First-principles data

Task: estimate the DFT-PBEsol result for monoclinic Cd3ZnSSe3 (space group #8).
Answer: cell parameter a 15.48 Å, b-axis lattice constant 4.143 Å, c 7.221 Å, density 5.441 g/cm3, mean nearest-neighbour distance 2.503 Å and cell angle beta (conventional cell) 117.7 deg

Q: What does MACE-MPA-0 (machine-learned potential) give for a neutral Fe vacancy in Fe (space group Fm-3m) (27-atom cell, from the pure elements)?
A: The energy of formation is 1.72 eV.
As measured, Fe (Im-3m) has a vacancy formation energy of 154 kJ/mol, or 1.6 eV.

Task: estimate the PBE+D3(BJ) result for the (001) face of rock-salt ZnO (d_slab = 10.8 Å).
Answer: ionisation energy 5.16 eV
In the lab, ZnO (P63mc) shows an ionisation energy of 7.92 eV.

Q: What does mBJ give for a neutral phosphorus vacancy (site 3 of 3) in monoclinic ordered AlP0.5As0.5 (space group #8) (supercell of 36 atoms)?
A: The calculated largest gap near E_F is 1.463 eV and the calculated occupied-unoccupied gap is 0.000 eV.

Task: estimate the DFT-PBEsol result for MnFe3Pt5Ni7 (space group P2).
Answer: E_f -0.16 eV/atom

Task: estimate the DFT-PBE result for tetragonal BaTeO4 (space group #88).
Answer: E_f -1.75 eV/atom

Task: estimate the DFT-PBEsol result for tetragonal NbSiAs (space group #129).
Answer: E_f -0.68 eV/atom

Q: What does DFT-PBE give for the (100) face of tetragonal CoNiCu (space group #107) (d_slab = 4.9 Å) (remark: doubtful: it includes the strain energy of another functional's geometry)?
A: The surface energy per unit area is 2.44 J/m2.